Calculated properties

Within BEEF-vdW, Eu4PdCuZn2 [P-6m2, hexagonal] is found to have a net magnetization of 3.79 μB per atom.

HfNbCrN3 [C2] was studied in DFT (r2SCAN), where its net magnetization equals 0.40 μB per atom.

Cs2NiF5 [P4/mmm, tetragonal] was studied in MS1, where its net magnetization equals 0.00 μB per atom.

Within DFT-PBEsol, Y2MnZrS6 [R3, rhombohedral] (+1.6% biaxial strain in the (10-10) plane) is found to have a net magnetization of 0.50 μB per atom.

W3VSe8 [P-6m2, hexagonal] (+0.8% biaxial strain in the (10-10) plane) was studied in rev-vdW-DF2, where its net magnetization equals 0.07 μB per atom.

RuTaO4 [P2/c] was studied in PBEsol+SOC, where its net magnetization equals 0.16 μB per atom.

Within hybrid DFT (HSE06), CrMn2I6 [C2/m, monoclinic] is found to have a net magnetization of 1.56 μB per atom.

Fe3Zn [R-3m, rhombohedral] (spins ferromagnetic) was studied in optB86b-vdW, where its net magnetization equals 1.82 μB per atom.